{"formula": "monoclinic HfO2", "sg": "P21/c", "case": "interstitial Ir, net spin 0 μB at charge +1 and 1 μB at charge 0", "xc": "DD-r²SCAN", "remark": "one charge is never the lowest (negative U); the host also self-traps holes; such values missed their lab check", "luminescence band width at 0 K for capture of a hole by the defect with charge 0 [eV]": 0.54}
{"formula": "beta-trisilicon tetranitride", "sg": "P63/m", "case": "interstitial C atom, net spin 2 μB at charge 0 and 1 μB at charge -1", "xc": "hybrid DFT (HSE06)", "remark": "such values missed their lab check", "PL FWHM (0 K, electron capture, initial charge 0) [eV]": 0.48, "luminescence band width at 0 K for capture of a hole by the defect with charge -1 [eV]": 0.57}
{"formula": "4H-SiC", "sg": "P63mc", "case": "Cu on Si's site, on the hexagonal site of Si, net spin 3 μB at charge 0 and 2 μB at charge -1", "xc": "HISS", "remark": "such values missed their lab check", "PL FWHM (0 K, electron capture, initial charge 0) [eV]": 0.35, "luminescence band width at 0 K for capture of a hole by the defect with charge -1 [eV]": 0.34}
{"formula": "diamond cubic Si", "sg": "Fd-3m", "case": "interstitial Cl, net spin 0 μB at charge +1 and 1 μB at charge 0", "xc": "hybrid DFT (HSE06)", "remark": "depends on the cell's size; such values missed their lab check", "luminescence band width at 0 K for capture of a hole by the defect with charge 0 [eV]": 0.08}